{"formula": "Sn4SiGe3", "sg": "#25", "xc": "r2SCAN", "calculated energy gap [eV]": 0.00}
{"formula": "Ba2TlVO6", "sg": "I4/m", "xc": "HSE06", "remark": "doubtful; without LO-TO splitting", "highest phonon wavenumber at q = 0 (without LO–TO splitting) [1/cm]": 775}